First-principles data

When the reaction Ru(C6H6)(chd·H)* + H2 → RuH(C6H6)(chd·H)* + H* (with that H on an atom that held the fragment) on methylated amorphous SiO2 (a model of SiOCH), with 2.8 Si-CH3 and 1.4 OH per nm², carrying the product of O-H* + Ru(C6H6)(chd) → O-Ru(C6H6)(chd·H)* (supercell area of 1.45 nm²) is calculated with r²SCAN+rVV10 (remark: one patch of a glass that a learned potential made; the slab may have a lower form), the Bader partial charge on the reacting O atom in the transition-state structure is -1.57 e and the Bader partial charge on the reacting Ru atom in the transition-state structure is 0.88 e.
We ran r²SCAN+rVV10 on the reaction O-H* + Ru(tmm)(CO)3 → O-Ru(CO)3(tmm·H)* (Ru(tmm)(CO)3 = tricarbonyl(trimethylenemethane)ruthenium) at a full inhibitor layer of (dimethylamino)trimethylsilane (bound by SiMe3(NMe2) + H* → SiC3H9* + C2H7N; 3.4 per nm²), less one molecule per cell, on amorphous TiO2 with 4.1 OH per nm² (1.46 nm² cell) (remark: one patch of a glass that a learned potential made) and found that its Bader partial charge on the reacting O atom in the transition-state structure is -1.17 e, its Bader partial charge on the reacting H atom in the transition-state structure is 0.50 e, its Bader partial charge on the reacting Ru atom in the transition-state structure is 1.02 e and its Bader partial charge on the reacting C atom in the transition-state structure is -0.19 e.
When the reaction C2H5S* + H* → EtSH at a full inhibitor layer of ethanethiol (bound by EtSH + OH* → C2H5S* + H2O; 3.3 per nm²) on amorphous HfO2 surface with an OH density of 6.7 nm⁻² (supercell area of 1.19 nm²) is calculated with r²SCAN+rVV10 (remark: one patch of a glass that a learned potential made; the reference surface relaxed to a lower form), the Bader partial charge on the reacting O atom in the transition-state structure is -1.27 e, the Bader partial charge on the reacting H atom in the transition-state structure is 0.29 e and the Bader partial charge on the reacting S atom in the transition-state structure is -0.39 e.
We ran r²SCAN+rVV10 on the reaction RuO4 → RuO3* + O* at a full inhibitor layer of N,N-dimethylaniline (bound by PhNMe2 → C8H10N* + ½ H2; 1.9 per nm²), less one molecule per cell, on pristine Ru(0001) (supercell area of 1.57 nm²) (remark: an unconfirmed saddle) and found that its Bader partial charge on the reacting O atom in the transition-state structure is -0.96 e.
We ran r²SCAN+rVV10 on the reaction O-H* + MoO2Cl2 → O-MoO2Cl* + HCl at a full inhibitor layer of (dimethylamino)trimethylsilane (bound by SiMe3(NMe2) + H* → SiC3H9* + C2H7N; 2.7 per nm²), less one molecule per cell, on amorphous Al2O3 with 7.2 OH per nm² (1.11 nm² cell) (remark: one patch of a glass that a learned potential made; the slab has a lower form) and found that its Bader partial charge on the reacting O atom in the transition-state structure is -1.27 e, its Bader partial charge on the reacting H atom in the transition-state structure is 0.54 e, its Bader partial charge on the reacting Mo atom in the transition-state structure is 2.58 e and its Bader partial charge on the reacting Cl atom in the transition-state structure is -0.64 e.
When the reaction O-H* + HfCl4 → O-HfCl3* + HCl at a full inhibitor layer of acetylacetone (enol) (bound by Hacac + OH* → C5H7O2* + H2O; 3.0 per nm²), less one molecule per cell, on m-ZrO2(-111) hydroxylated with 4.5 bridging OH nm⁻² (supercell area of 1.33 nm²) is calculated with r²SCAN+rVV10 (remark: the reference layer relaxed to a lower form), the Bader partial charge on the reacting O atom in the transition-state structure is -1.33 e, the Bader partial charge on the reacting H atom in the transition-state structure is 0.61 e, the Bader partial charge on the reacting Hf atom in the transition-state structure is 2.59 e and the Bader partial charge on the reacting Cl atom in the transition-state structure is -0.74 e.
We ran r²SCAN+rVV10 on the reaction [C2H4O]H* + MoO2Cl2 → [C2H4O]MoO2Cl* + HCl at a full inhibitor layer of ethanol (bound by EtOH → C2H5O* + ½ H2; 4.2 per nm²), less one molecule per cell, on pristine Pt(111) (supercell area of 1.67 nm²) (remark: an unconfirmed saddle) and found that its Bader partial charge on the reacting O atom in the transition-state structure is -1.12 e, its Bader partial charge on the reacting H atom in the transition-state structure is 0.50 e, its Bader partial charge on the reacting Mo atom in the transition-state structure is 2.58 e and its Bader partial charge on the reacting Cl atom in the transition-state structure is -0.56 e.
When the reaction O-H* + O-ZnEt* → (O)2Zn* + C2H6 (later ligand exchange; following O-H* + ZnEt2 → O-ZnEt* + C2H6; the grafted Zn is bonded to one O and one OH of the surface) on wurtzite-phase ZnO(0001) ALD starting surface with 5.6 bridging hydroxyls (OH) per nm² (surface supercell of 1.08 nm²) is calculated with r²SCAN+rVV10 (remark: the polar slab has an unscreened field), the q_Bader of the reacting O atom at the TS is -1.24 e, the q_Bader of the reacting H atom at the TS is 0.37 e, the q_Bader of the reacting Zn atom at the TS is 1.20 e and the q_Bader of the reacting C atom at the TS is -0.31 e.